Q: What does RPBE ΔSCF on r2SCAN+rVV10 geometries give for an S atom (bonded to 2 O, and to Ru of the surface) of intact adsorbed SO2 on Ru(0001) (clean surface) (coverage 0.99 per nm²) (remark: not checked against measurements)?
A: The ΔBE(S 2p3/2) vs. S bonded to 2 O in gas-phase SO2, after adding the work function Φ of the adsorbate-free surface is -5.32 eV.

Task: estimate the RPBE ΔSCF on r2SCAN+rVV10 geometries result for an S atom (in CH3O2S; bonded to 2 O and C, and to W of the surface) of reacted MeSO3H (split into CH3O2S (on W) and OH (on W)) on bare W(110) (coverage 0.88 per nm²) (remark: not checked against measurements; other products may be lower).
Answer: core-level S 2p3/2 binding-energy shift (relative to S bonded to 3 O and C in gaseous MeSO3H, after adding the adsorbate-free surface's work function) -3.51 eV

Task: estimate the PBEsol ΔSCF on r2SCAN+rVV10 geometries result for an S atom (bonded to 2 H, and to Hf of the surface; donating an H bond to O) of intact adsorbed H2S on surface-hydroxylated m-HfO2(-111) (2.3 OH_t and 2.3 OH_br per nm²) (coverage 0.76 per nm²) (remark: not checked against measurements).
Answer: S 2p3/2 BE shift from S with 2 bonded H neighbors in H2S vapor -1.86 eV

Task: estimate the HSE06 ΔSCF on r2SCAN+rVV10 geometries result for an S atom (bonded to C, and to Si of the surface) of intact adsorbed COS on bare Si(100) slab with p(2×2) dimer buckling (coverage 0.85 per nm²) (remark: not checked against measurements; partly dissociated, with a bond stretched by over 18%).
Answer: S 2p3/2 core-electron binding energy shift (ΔCEBE) relative to S bound to C in an isolated COS molecule -3.93 eV

Task: estimate the r2SCAN ΔSCF on r2SCAN+rVV10 geometries result for an S atom (in C2H5S; bonded to C, and to Si of the surface; accepting an H bond from O) of reacted EtSH (split into C2H5S (on Si) and H (on O)) on dehydrated a-SiO2 (strained, exposed Si sites, 1.4 free OH nm⁻²) (coverage 0.69 per nm²) (remark: not checked against measurements; one small patch, and a learned potential made the glass; the surface is metastable, as it has a lower form; other products may be lower).
Answer: S 2p3/2 binding energy shift vs. S bound to H and C in gaseous EtSH -0.95 eV, initial-state part of the S 2p3/2 shift (relative to S bonded to H and C in gaseous EtSH) 0.38 eV and final-state (screening) part of the S 2p3/2 shift (relative to S bonded to H and C in gaseous EtSH) -1.33 eV

Task: estimate the r2SCAN ΔSCF on r2SCAN+rVV10 geometries result for an S atom (bonded to 2 C, and to Mo of the surface) of intact adsorbed thiophene on O-covered Mo(110) (0.50 ML, threefold sites, 2×1) (coverage 0.89 per nm²) (remark: not checked against measurements).
Answer: core-level S 2p3/2 binding-energy shift (relative to S bonded to 2 C in gaseous thiophene, after adding the adsorbate-free surface's work function) -0.75 eV, initial-state part of the S 2p3/2 shift (relative to S bonded to 2 C in gaseous thiophene, after adding the adsorbate-free surface's work function) 1.64 eV and final-state (screening) part of the S 2p3/2 shift (relative to S bonded to 2 C in gaseous thiophene, after adding the adsorbate-free surface's work function) -2.39 eV

Task: estimate the RPBE ΔSCF on r2SCAN+rVV10 geometries result for an S atom (bonded to H and C, and to 2 Ru of the surface) of intact adsorbed BuSH on bare RuAl(110) (coverage 1.00 per nm²) (remark: not checked against measurements; at best metastable, as a reacted form is lower).
Answer: core-level S 2p3/2 binding-energy shift (relative to S bonded to H and C in gaseous BuSH, after adding the adsorbate-free surface's work function) -0.34 eV

Task: estimate the PBEsol ΔSCF on r2SCAN+rVV10 geometries result for an S atom (bonded to 2 C, and to Si of the surface) of intact adsorbed thiophene on clean NiSi(010) slab (Miller indices referred to the Pnma cell with b shortest) (coverage 0.89 per nm²) (remark: not checked against measurements; the thin slab distorts; the surface is metastable, as it has a lower form).
Answer: core-level S 2p3/2 binding-energy shift (relative to S bonded to 2 C in gaseous thiophene, after adding the adsorbate-free surface's work function) -1.51 eV